Computed values

According to HSE06, Ag7S2ClF2 (Imm2) has a calculated minimum direct band gap of 2.03 eV and a calculated E_gap with SO coupling of 1.31 eV.
At the HSE06 level, Cs₃VF₆ (P2₁/c) shows a calculated minimum direct band gap of 3.73 eV.